Calculated properties

Within rev-vdW-DF2, rhombohedral ScZr2N2S2 (R-3m) is found to have a theoretical density of 4.85 g cm⁻³, an energy relative to the most stable decomposition products of 73 meV/atom and a total DOS at the Fermi energy of 0.29 per eV per atom.